Simulation summary

hydroxylated α-Al2O3(0001) (15.3 bridging OH/nm²), Ni atom (in C3NiO3; bonded to 3 C, and to O of the surface) of the adsorbed product of the step Ni(CO)4 → Ni(CO)3* + CO, surface concentration Γ = 0.73 nm⁻²
functional: r2SCAN+rVV10
remark: the product may have lower forms
shortest Ni–C bond: 1.77 Å
longest Ni–C bond: 1.78 Å
adsorbate–substrate bond distance d(Ni–O): 2.12 Å
z coordinate relative to the highest non-hydrogen atom of the slab without adsorbate: 2.2 Å